Q: What does r2SCAN give for one impact of a neutral 25 eV C atom on bare Si(100)-p(2×2) surface with asymmetric dimers (perpendicular impact, aimed 1.79 Å laterally from a surface Si atom at the very top and 0.84 Å from a deeper Si atom 1.4 Å beneath the top, 0 K slab) (remark: not checked against measurements; not converged with the k-mesh; one trajectory, not a mean; too near zero to tell its sign)?
A: The net energy change after the C impact: relaxed slab with the C plus whatever left it at rest, minus pristine slab plus free C is -0.16 eV.

Q: What does HSE06 (relaxed in HSE06) give for two H sitting in one O vacancy of amorphous In-Ga oxide having In:Ga = 1:5 (remark: a learned potential made the glass; not checked against measurements; the RPA puts such levels lower in energy)?
A: The standard deviation over sites of the Fermi level at which charge states +2 and 0 have equal formation energy is 0.21 eV and the standard deviation among sites of the charge-state transition level (+2/0), after any energetically downhill hop in either charge state is 0.24 eV.

Task: estimate the r2SCAN result for antipolar orthorhombic (Pbca) Hf₀.₅Zr₀.₅O₂ doped with 3.12 cat.% Sr, charge-compensated by oxygen vacancies on 1.56% of the O sites (Zr₁₆Hf₁₅SrO₆₃ SQS supercell, one configuration, matched to the polar phase's (111) plane at -1% biaxial strain, own lowest-energy orientation) (remark: not checked against measurements).
Answer: shortest edge length of the pseudo-cubic unit cell 5.025 Å, intermediate edge length of the pseudocubic cell 5.092 Å and maximum pseudocubic lattice parameter 5.249 Å

Q: What does HSE06 give for S on As's site next to a vacancy of Ga in zinc-blende GaAs (F-43m) (net spin 2 μB at charge 0 and 1 μB at charge -1) (remark: the spin is unsure; such energies were too low in their lab check)?
A: The vertical emission energy for radiative capture of an electron by the defect in charge state 0 is 0.98 eV and the vertical absorption energy for exciting a valence band electron to the defect at charge 0 is 0.37 eV.

Task: estimate the PBEsol ΔSCF on r²SCAN+rVV10 geometries result for a C atom (in a molecule with no bond to the surface; bonded to 3 H and C; one of 3 alike) of intact adsorbed dicobalt hexacarbonyl tert-butylacetylene on hydroxylated α-Al₂O₃ (0001) facet with bridge-bonded OH at a surface concentration of 15.3/nm² (θ = 0.73 nm⁻²) (remark: its lab check passed, but had no case like this).
Answer: C 1s binding energy (referenced to the vacuum level of the adsorbate-free surface, calibrated to one measured line) 289.46 eV

Task: estimate the TASK result for Ga_As defect near the interface between Al₂O₃ and As-terminated GaAs(001) (1.5 Å into the GaAs from interface 2, the lower As-terminated (001) face of GaAs against Al2O3, at a site bonded to 1 Al + 1 As + 2 Ga) (remark: one site in one model; includes a wider rearrangement of the stack; the same calculation in HSE06 missed its lab check).
Answer: ε(0/-1) − E_VBM, GaAs 0.27 eV

Q: What does HSE06 on r²SCAN geometries give for a Ga atom (neighbours O at 1.83, 1.87, 2.00 and 2.11 Å; H at 1.71 Å; nearest metal In at 2.87 Å; 1.71 Å from the defect) at an O vacancy holding one H (charge +1; as H on metal; the missing O was bonded to 3 In and 1 Ga; nearest metals Ga at 1.9 Å, In at 2.2 Å, In at 2.3 Å, In at 2.7 Å and Zn at 3.0 Å) in amorphous In-Ga-Zn-O (In:Ga:Zn = 3:1:2) (remark: such values missed their lab check; a learned potential made the glass)?
A: The ⁷¹Ga quadrupolar coupling constant C_Q is -21.3 MHz and the asymmetry parameter of the nuclear quadrupole interaction is 0.64.

Q: What does r2SCAN give for Al replacing C (Al_{C}) in 4H-silicon carbide (at a cubic (k) C lattice site, total spin moment 1 μB in the +4 charge state and 2 μB in the +3 charge state) (remark: it has rearranged away from the named sites; the spin is unsure; a lower electronic state was found; one vibration describes it poorly; one charge would lose its carrier to a band; such values missed their lab check)?
A: The effective harmonic phonon energy of the q = +4 potential energy curve in the +4/+3 configuration coordinate diagram is 32 meV, the Huang–Rhys factor in charge state +3, starting from the geometry of charge state +4 is 30, the effective harmonic phonon energy of the q = +3 potential energy curve in the +4/+3 configuration coordinate diagram is 32 meV and the free-to-bound emission linewidth at 0 K (electron capture in charge state +4) is 0.26 eV.